1. Ba3PbBr8 (space group I4/mmm): r2SCAN+rVV10 volume 36.2 Å³ per atom
2. TiGeTe4 (space group Cmc21): r2SCAN+rVV10 volume 28.3 Å³ per atom
3. La2Mg4CuAu (space group Amm2): r²SCAN volume 24.1 Å³ per atom
4. NbNiIrGa (space group I-4m2): r²SCAN volume 14.2 Å³ per atom